Calculated properties

the cubic intermetallic Li2PtGa (1 1 0) surface (F-43m) (slab thickness = 8.5 Å) was studied in PBEsol, where its mean distance to the nearest neighbour equals 2.546 Å, its distance between the film's outermost nuclei equals 7.180 Å and its shortest distance between two atoms equals 2.488 Å.
Within PBEsol, a (0 1 0)-oriented surface of monoclinic indium aluminum phosphide (In2AlP3) (Cc) (slab thickness = 12.2 Å) is found to have a mean distance to the nearest neighbour of 2.410 Å, a distance between the film's outermost nuclei of 10.74 Å and a shortest distance between two atoms of 2.328 Å.
A (11-20)-oriented surface of rhombohedral potassium yttrium sulfide (KYS2) (R-3m) (slab thickness = 10.1 Å) was studied in PBE, where its mean distance to the nearest neighbour equals 2.795 Å, its distance between the film's outermost nuclei equals 8.557 Å and its shortest distance between two atoms equals 2.605 Å.
the wurtzite AsGa (11-20) surface (slab thickness = 6.0 Å) was studied in PBEsol, where its mean distance to the nearest neighbour equals 2.432 Å, its distance between the film's outermost nuclei equals 4.429 Å and its shortest distance between two atoms equals 2.410 Å.